According to GGA-PBEsol, strontium aluminate (Fd-3m, No. 227) has a hole mass (harmonic mean over directions) of 1.978 m_e, a shear modulus (Hill average) of 34.09 GPa, a Young's modulus (Hill average) of 95.43 GPa, an elastic constant C11 of 174.9 GPa and an elastic constant C12 of 149.9 GPa. At the r²SCAN level, Mg6SSeTe4 (C2/m, No. 12) shows a hole mass (harmonic mean over directions) of 0.376 m_e. At the r2SCAN+rVV10 level, AlGaSSe2 (Cc, No. 9) shows a hole mass (harmonic mean over directions) of 0.623 m_e. At the DFT-LDA level, AuBrRb2 (R-3m, No. 166) shows a hole mass (harmonic mean over directions) of 2.696 m_e.